Computed values

At the hybrid DFT (HSE06) level, Hf on Si's site near the interface of SiO2 on the polar faces of 4H-SiC (2.5 Å into the amorphous SiO2 from interface 2, the C face, (000-1), of 4H-SiC against SiO2, at a site bonded to 1 C + 3 O) (remark: one site in one model; includes a wider rearrangement of the stack; its rebonding leaves an atom further out short of a bond; this method missed its lab check) shows an effective correlation energy U for defect charge q = +1 of 1.72 eV, an effective correlation energy U for defect charge q = 0 of -0.36 eV and an effective correlation energy U for defect charge q = -1 of 1.21 eV.
According to hybrid DFT (HSE06), Ga on As's site near the interface of Al2O3 on cation-terminated In0.5Ga0.5As(001) (5.0 Å into the In0.5Ga0.5As from interface 1, the upper cation-terminated (001) face of In0.5Ga0.5As against Al2O3, at a site bonded to 2 Ga + 2 In) (remark: one site in one model; this method missed its lab check) has an effective correlation energy U for defect charge q = -1 of 0.33 eV.